compound; symmetry; theory; result
tetragonal Ca₃Fe₂O₅Br₂; I4/mmm, #139; r2SCAN+rVV10; calculated least direct gap 1.76 eV
trigonal Mn₂SCl₂; P3̄m1, #164; r2SCAN+rVV10; "density 3.48 g/cm³; cohesive energy 3.96 eV/atom"
BaTaO2F3; P4/nmm; r2SCAN+rVV10; formation energy -3.68 eV per atom
monoclinic Ca₃Ge₂P₄; P2₁/c, #14; DFT-r2SCAN; net magnetic moment 0.00 μB per atom